Simulation summary

Calculations on a boron–vacancy defect pair (B$_\text{Ga}$–V$_\text{As}$) in ZB gallium arsenide (charge +3, atom: B with 3 As at 2.05 Å, part of the defect) with DFT (r2SCAN) yield a ground-state Bader charge of B of 0.18 e.
With DFT (PBEsol), we obtain for a 4-atom Sn cluster on bare β-Si3N4(0001) (lowest form found, unreacted with the surface) (remark: the same calculation in r2SCAN+rVV10 missed its lab check; the surface is metastable, as it has a lower form) an energy per atom to break the cluster up completely into isolated adatoms on the surface of 0.37 eV, an energy required to detach a single atom from the cluster onto the bare surface as an isolated adatom of 0.33 eV and an energy to split into supported clusters of 2 and 2 atoms of 0.58 eV.